DFT results

We ran harmonic transition-state theory on optB88-vdW//rev-vdW-DF2 on the reaction ZrI* + H* → Zr* + HI* on Si-terminated ZrSi2(021) (axes c < a < b) (remark: the same calculation in rev-vdW-DF2 missed its lab check on barriers; the path's real top is probably higher; probably too high; only an estimate, as no saddle converged) and found that its lg(k_f/s⁻¹) at 200 °C, site-normalised, unit coverages is -13.3, its lg(k_f/s⁻¹) at 300 °C, site-normalised, unit coverages is -8.4, its lg(k_f/s⁻¹) at 400 °C, site-normalised, unit coverages is -5.0 and its log10 k_b (s⁻¹ per site, unit coverages) at 300 °C is 12.4. We ran harmonic transition-state theory on r2SCAN+rVV10//rev-vdW-DF2 on the reaction Al(iPr-amd)(C2H5)* → Al(iPr-amd)* + C2H5* on Al/Cu-terminated θ-CuAl2(101) (iPr-amd: N,N'-diisopropylacetamidinate) (remark: the same calculation in rev-vdW-DF2 missed its lab check on barriers) and found that its log10(k_f/s⁻¹) at 200 °C is 3.4, its log10(k_f/s⁻¹) at 300 °C is 5.2, its log10(k_f/s⁻¹) at 400 °C is 6.4 and its log10 k_b (s⁻¹ per site, unit coverages) at 300 °C is 7.3.